Calculated properties

Calculations on monoclinic Mg<sub>4</sub>SnGeO<sub>8</sub> (Cm, #8) with HSE06 (remark: doubtful: the cell and its end members may not have kept one structure) yield a mixing energy relative to Mg<sub>2</sub>GeO<sub>4</sub> and Mg<sub>2</sub>SnO<sub>4</sub> in the Cmc21 structure of 9.667 meV/atom.